crystal  space group  system  theory  remark  result
Ta2WMoP4  Amm2, No. 38  -  PBEsol  -  ρ(300 K) 14.9 μΩ-cm
Mn2FeAl3  P4/mmm  +4.5% shear strain between [001] and [110]  PBEsol  -  min. optical phonon freq. at Γ (imag. as negative) 160.9 cm^-1
NaLiRaSnSe4  I-4, No. 82  uniaxial strain ∥ [001]: +2.4%  r2SCAN  -  low-frequency dielectric constant 9.6
CsCl-type AuMg  -  -  AM05  -  electronic density of states near the Fermi level (within about 0.2 eV) 0.284 states/eV per atom; average v_F 13.37 10⁵ m/s
In3BP3Sb  P3m1  on the lattice of Ga3BP3Sb  r2SCAN  -  min. optical phonon freq. at Γ (imag. as negative) -78.37 cm^-1
CaCdZn2S4  Amm2, No. 38  uniaxial ε_[100] = +1.5%, ε_⊥ = 0  PET-MAD-S 1.6 (machine-learned potential)  -  strain energy 1.520 meV atom⁻¹; applied uniaxial stress (σ > 0 for tension) 1.367 GPa
BeCdHg2Te4  I-4, No. 82  -  TPSSh  -  BeCd3Te4–BeHg3Te4 mixing energy (I-42m endmembers as reference) 1.032 meV atom⁻¹
CaIn2Se4  Fd-3m, No. 227  -  r²SCAN+D3(BJ)-ATM  -  m_e* 0.17 m₀
Cr2Ni3AuPd2  Fmmm, No. 69  -  r2SCAN  -  net magnetization 0.69 μ_B/atom
Cu2CoBr4  I-42m, No. 121  -  r²SCANh  -  net magnetization 0.43 μ_B/atom
LiBiSSe  R3m, No. 160  -  PBEsol  doubtful  low-frequency dielectric constant 71.2
Sr4As2O  I4mm, No. 107  -  HSE06  -  calculated electronic band gap 1.82 eV
CdMg3SeTe3  Amm2, No. 38  -  mBEEF  -  orientationally averaged effective hole mass (harmonic average) 0.457 m₀
RbNa2P  Fm-3m, No. 225  -  vdW-DF3-opt1  -  cell volume per atom 24.2 Å^3/atom
2H delafossite silver aluminium oxide  -  +0.75% biaxial strain parallel to (11-20)  PBEsol  -  low-frequency dielectric constant 10.8
MnFe2Si  Fm-3m, No. 225  uniaxial ε_[001] = +1.5%, ε_⊥ = 0  PET-OMat-S (machine-learned potential)  -  min. optical phonon freq. at Γ (imag. as negative) 252.0 cm^-1
Si3C  C2/m, No. 12  -0.75% biaxial strain parallel to (001)  LDA  -  cell volume per atom 14.4 Å^3/atom
Zr2TaNbGe2  Immm  -  r2SCAN  -  longest Nb bond length in the first coordination shell 2.797 Å
Mg2GeSe4  I-42m, No. 121  -  PBEsol+D3  doubtful: it relaxed to a cell whose proportions differ from the given one's by over 8%  orientationally averaged effective hole mass (harmonic average) 0.774 m₀
YCoSi2  Cmcm, No. 63  using the LaCoSi2 cell parameters  HSE06  -  calculated electronic band gap 0.00 eV
MgLa2ZrO6  R3, No. 146  -  HSE06  -  m_e* 1.75 m₀
Pb2CdSnTe4  R3m, No. 160  uniaxial strain ∥ [0001]: +1%  r2SCAN  doubtful: the cell may not be fully relaxed  calculated electronic band gap 0.29 eV
MgMnCo2  P4/mmm, No. 123  -2.25% biaxial strain parallel to (001)  HSE06  doubtful: it relaxed to a cell whose proportions differ from the given one's by over 8%  min. optical phonon freq. at Γ (imag. as negative) 115.2 cm^-1
Cu4Al3  Immm  -  r2SCAN  without LO-TO splitting  maximum zone-center phonon frequency (no LO-TO splitting) 365 cm^-1